Calculated properties

SiBr2I* dissociation to SiBrI* and Br* on Mo/Si-terminated t-MoSi2(110)
functional: r2SCAN+rVV10//rev-vdW-DF2
remark: not checked against measurements
ΔE of reaction with adsorbates at infinite separation: -0.26 eV